According to r2SCAN+rVV10, the reaction C2H2(g) → C2H2* (addition to dangling bonds; one C atom bonds to each site) at two neighbouring rebonded atoms at a step's foot (bare Si and bare Si) on otherwise H-terminated Si(001)-(2×1) with rebonded SB steps (4.73 nm² slab cell) has a TS bond distance C-Si, shorter of the two bonds formed in the reaction of 1.92 Å, a TS bond distance C-Si, longer of the two bonds formed in the reaction of 3.14 Å and a minimum possible magnitude of the imaginary frequency at the saddle point of 470 cm-1.
According to r2SCAN+rVV10, the reaction CH4(g) + H* → CH3* + H2(g) (exchange with a surface group; the two bonds swap partners) at a surface Si atom at a step's edge on H-terminated 4H-SiC(000-1) with bilayer steps (2.62 nm² slab cell) has a TS distance between the C and Si atoms that become bonded of 2.26 Å, a R(H-H) in the transition-state geometry, new bond of 0.92 Å, a TS bond length of the C–H bond that is cleaved of 1.56 Å, a TS bond length of the Si–H bond that is cleaved of 1.78 Å and a minimum possible magnitude of the imaginary frequency at the saddle point of 1201 cm-1.